First-principles data

Q: What does PET-OMAD-S (machine-learned potential) give for a sheet of ordered Hf0.5Zr0.5S2 (biaxially strained in plane by +1.5%)?
A: The strain energy Es is 4.467 meV atom⁻¹ and the average in-plane stress (tensile positive) is 1.232 N/m.